First-principles data

Within r²SCAN-L, WMoSe₂Te₂ (Cm) (remark: doubtful: it includes the strain energy of another functional's geometry) is found to have an E_form of -0.4 eV per atom.

KTlO2 (R-3m) was studied in HISS, where its computed minimum direct energy gap equals 2.873 eV.

Within DFT-r2SCAN, Cu substituting for Ni (next to 4 C) in CsNiC2N2Cl (I4/mmm) (1 in 4) is found to have a max. atomic spin moment ms of 1.647 Bohr magnetons.

Ti₅Cu(1 0 0) surface (Cmmm) (4.0-Å-thick slab) was studied in HSE12, where its electron work function equals 3.7 eV.